Computed values

crystal  space group  case  theory  remark  result
a-In-Ga-O (cation ratio In:Ga = 1:5)  -  O atom (neighbours Ga at 1.88 Å (which has 5 O), Ga at 1.91 Å (5 O), Ga at 1.95 Å (5 O)), defect-free, quenched sample 8, 1 eV broadening, energy scale calibrated to ZnO's measured peak  r²SCAN with half a core hole  such values missed their lab check; a learned potential made the glass  O K-edge absorption onset at a cross section of 0.25 Mb 532.43 eV; centre of gravity of the oxygen K-edge X-ray absorption spectrum over 528–548 eV 539.62 eV; oxygen K-edge absorption peak energy (1st of 3 peaks) 534.6 eV; position of the 2nd of 3 oxygen K-edge absorption peaks 539.1 eV; position of the 3rd of 3 oxygen K-edge X-ray absorption peaks 542.8 eV
boron nitride (BN)  F-43m, #216  Be–C complex (BeB–CB), in its lowest form at each charge  DFT (r2SCAN)  not checked against measurements  algebraically smallest eigenvalue of Pij, the elastic dipole tensor, in the 0 charge state (positive if the crystal expands) 1.9 eV; intermediate eigenvalue of the elastic dipole tensor in charge state 0 (positive for lattice expansion) 2.7 eV; maximum eigenvalue of the elastic dipole tensor Pij for q = 0 (positive = expansive) 3.7 eV
A-lanthanum oxide  -  Al–Hf complex (AlLa–HfLa), in its lowest form at each charge  hybrid DFT (HSE06)  not checked against measurements  ε(1−/1+) − Ev 4.80 eV; linear pressure coefficient of ε(+1/-1) − E_VBM 12 meV/GPa; d(EC − ET)/dp, +1/-1 level -7 meV/GPa
bare β-Mo2N(001)  -  ordered monolayer of the thiol C6H6S (R-SH → RS* + ½ H2, R = phenyl), 3.69 molecules per nm², 2 per cell  rev-vdW-DF2  this kind of calculation missed its lab check; r2SCAN+rVV10's magnetism here may be an artefact; such changes were mostly too negative; a ring has leant over, and binds through its carbons  work function difference (coated minus uncoated) -0.92 eV
SiH3(NMe2) adsorbed on α-cristobalite SiO2(101) with 4.9 OCH3 per nm²  -  coverage 0.61 per nm², intact  r²SCAN+rVV10  at best metastable, as a reacted form is lower in r2SCAN+rVV10  E_def(surface) 0.09 eV; E(adsorbate in adsorbed geometry) − E(relaxed free adsorbate) 0.01 eV; interaction energy of the deformed adsorbate and surface -0.53 eV; dispersion component of the adsorption energy from the nonlocal correlation functional -0.31 eV
niobium nitride (NbN)  P-6m2, #187  Ni diffusion by exchange with a vacancy, on Nb's site, paired with a vacancy of Nb  RPBE on r²SCAN geometries  the same calculation in r2SCAN missed its lab check  diffusion activation energy at constant vacancy concentration 1.99 eV
gallium arsenide (GaAs)  -  Ag dopant on a Ga site (AgGa), in its lowest form at each charge  DFT (r2SCAN)  -  relaxation volume of the defect with charge 0 5.1 Å^3; rate of change of formation energy with (001) in-plane biaxial tensile strain at charge 0 -27 meV/%; strain derivative of the defect formation energy for uniaxial stress along [110] (tensile strain positive), charge state 0, minimum over defect orientations -13 meV/%; maximum ∂E_form/∂ε over orientations, uniaxial tension along [110] with lateral relaxation, charge state 0 -13 meV/%
interstitial Ga in amorphous WO3  -  Fermi level at mid-gap  PBEsol on r²SCAN geometries  not checked against measurements; a learned potential made the glass  lowest-energy charge state 3 e
fluorinated m-HfO2(-111) holding 18.3 F/nm², after 4.6/nm² exchanges of O for 2 F  -  one impact of a neutral 25 eV Ar atom, incident along the normal, aimed at a point 0.1 Å from the highest Hf atom, on a line that passes 1.35 Å from F 1.2 Å above the top and 1.67 Å from F 1.0 Å above the top, slab at 0 K, depths below the host's highest atom, negative above it  r²SCAN molecular dynamics  the total energy wasn't well conserved; one trajectory, not a mean  lattice kinetic energy of the slab at time 1.2 fs 0.00 eV; lattice kinetic energy of the slab at time 7.1 fs 0.00 eV; lattice kinetic energy of the slab at time 13 fs 0.01 eV; lattice kinetic energy of the slab at time 19 fs 0.44 eV; lattice kinetic energy of the slab at time 26.8 fs 4.85 eV; lattice kinetic energy of the slab at time 31.4 fs 8.43 eV
structurally rearranged model of a-Si3N4 with F and NH species  -  one impact of a neutral 50 eV Ar atom, incident at 30° from the normal, on a line that passes 1.59 Å from H 1.0 Å below the top and 1.66 Å from N 1.8 Å below the top, slab at 0 K, depths below the host's highest atom, negative above it  r²SCAN molecular dynamics  one trajectory, not a mean; a learned potential made the glass  shortest projectile–atom distance in the 0.8 fs snapshot 2.98 Å; shortest projectile–atom distance in the 5 fs snapshot 2.46 Å; shortest projectile–atom distance in the 9.2 fs snapshot 2.02 Å; shortest projectile–atom distance in the 13.4 fs snapshot 1.80 Å; shortest projectile–atom distance in the 17.8 fs snapshot 1.98 Å; shortest projectile–atom distance in the 22.4 fs snapshot 2.02 Å
a-Ga-Zn-O (cation ratio Ga:Zn = 5:1)  -  Ga atom (bonded to 4 O; 3.84 Å from the defect) at an O vacancy with one H 2.4 Å away (charge -1; as H on metal; the missing O was bonded to 2 Ga and 1 Zn; the metals nearest to the vacant site are Ga at 1.5 Å, Zn at 1.7 Å, Ga at 2.1 Å, Ga at 2.6 Å and Ga at 2.9 Å)  DFT (r2SCAN)  not checked against measurements; a learned potential made the glass; metals trap two of the electrons; without the cell's charged background, about 0.2 eV higher per unit of positive charge; with the core hole its sign may differ  initial-state Ga 1s core-level binding energy shift relative to the Ga average in the defect-free film -0.24 eV; initial-state Ga 1s core-level shift (CLS) from the same atom's binding energy in the pristine structure 0.03 eV
indium gallium zinc oxide (ZnInGaO4)  R3m, #160  Sr dopant on a Ga site (SrGa), with the pure elements as reservoirs  hybrid DFT (HSE06)  not checked against measurements  formation energy at the VBM for charge state +1 1.66 eV